First-principles data

Formula & System & Method & Remark & Result \\
\hline
the aqueous equilibrium [Co(H2O)6]²⁺ + HPO4²⁻ ⇌ [Co(HPO4)(H2O)5] + H2O & ligand, in any protonation state: phosphate & ωB97M-V/SMD//B3LYP-D4 with no outer waters & this method missed its lab check; the method's mean absolute error on like measurements is 8.1 log units; a structure keeps a stray imaginary mode & common logarithm of the equilibrium binding constant at 25 °C 12.8; standard Gibbs free energy change for the reaction at 25 °C -73.2 kJ mol⁻¹ \\
gaseous In(MeCp) & name: (methylcyclopentadienyl)indium & ωB97M-V without VV10//ωB97X-D3(BJ) & not checked against measurements & static electronic polarizability (α$_{xx}$ + α$_{yy}$ + α$_{zz}$)/3 16.5 Å3 \\
*AlFI → *AlI + *F on the Al/Rh-terminated RhAl(110) facet & - & optB88-vdW//rev-vdW-DF2 & the same calculation in rev-vdW-DF2 missed its lab check; a pose with a barely broken bond is lower & forward barrier E$_a$,fwd, referenced to the adsorbed reactant 0.87 eV \\
one Ru atom on free-standing monolayer 1H-WSe2 with one Se vacancy in the upper face & where it lands from above & r2SCAN+rVV10 & this method missed its lab check & out-of-plane position relative to the sheet center plane 1.89 Å \\
In-Ga-Zn oxide (amorphous, 2:1:2 metal atomic ratio) & In atom (bonded to 5 O; 3.92 Å from the defect) at an O vacancy holding one H (charge +1; as H on metal; the missing O was bonded to 3 In; nearest metals In at 2.1 Å, In at 2.1 Å, In at 2.6 Å, In at 3.3 Å and Zn at 3.5 Å) & LAK on r2SCAN geometries & such values missed their lab check, which had only other elements; a learned potential made the glass & C_Q(¹¹⁵In) -264 MHz \\
monoclinic hafnia & complex of substitutional carbon on the oxygen site and substitutional carbon on the oxygen site, charge -1, spin 1/2, on the O site with 4 Hf at a mean 2.20 Å and the O site with 3 Hf at a mean 2.08 Å, about C1 symmetry, nucleus: C with 1 C at 1.47 Å and 4 Hf at 2.12 to 2.35 Å, part of the defect, 1.47 Å from the atom with the most spin & r2SCAN on HSE06 geometries & - & atomic spin population (Voronoi partitioning) 0.199 electrons \\
isolated Cr⁰–Ta⁰ atom pair & lowest electronic state found & scalar-relativistic r2SCAN & - & splitting between the two lowest-energy electron configurations found (R = 0.3 Å) 0.72 eV; splitting between the two lowest-energy electron configurations found (R = 0.35 Å) 0.89 eV; splitting between the two lowest-energy electron configurations found (R = 0.4 Å) 0.03 eV; splitting between the two lowest-energy electron configurations found (R = 0.45 Å) 0.11 eV; splitting between the two lowest-energy electron configurations found (R = 0.5 Å) 0.43 eV; splitting between the two lowest-energy electron configurations found (R = 0.6 Å) 0.36 eV \\
hydroxylated m-ZrO$_2$($\bar{1}$11) with 4.5 bridging OH/nm² & reaction O-H* + HfCl4 → O-HfCl3* + HCl at a full inhibitor layer of butanal (bound by butanal + H* → C4H9O*; 3.0 per nm²), less one molecule per cell,, 1.33 nm² cell & rev-vdW-DF2//r2SCAN+rVV10 & not checked against measurements & reaction energy including product desorption, relative to the separated reactants -1.23 eV \\